With BEEF-vdW, we obtain for AuBa$_{2}$BrO$_{2}$ (R$\bar{3}$m, #166) a lowest optical phonon at the zone centre (negative if imaginary) of 40.53 cm⁻¹.
With HISS, we obtain for Be2CuAlTe4 (I-42m) (at 1.5 GPa) a lowest optical phonon at the zone centre (negative if imaginary) of 80.60 cm⁻¹.
With N12, we obtain for AlAs$_{4}$BIn$_{2}$ (Amm2, #38) (under biaxial strain of +1.5% in the (001) plane) a lowest optical phonon at the zone centre (negative if imaginary) of 48.33 cm⁻¹.
Calculations on the Ir-Cu-Zn compound Ir$_{2}$CuZn$_{3}$ (Cmmm, #65) (in the unit cell of Ir$_{2}$AuZn$_{3}$) with r2SCAN meta-GGA yield a lowest optical phonon at the zone centre (negative if imaginary) of 46.50 cm⁻¹.